Simulation summary

formula & space group & functional & E_mix (ref. InGa₃Te₂Se₂ and AlGa₃Te₂Se₂, both Cm) [meV/atom] \\
\hline
AlInGa₆Te₄Se₄ & P1, No. 1 & HSE06+D3 & -0.155 \\